Simulation summary

We ran MS-B86bl on Re₅Ga (space group Cmmm) and found that its atomic volume is 14.5 Å^3/atom.

When Fe₂PdPtTe₈ (space group C2/m) (+2% biaxial strain in the (001) plane, other dimensions held) is calculated with PBEsol, the net magnetization is 0.17 μB per atom.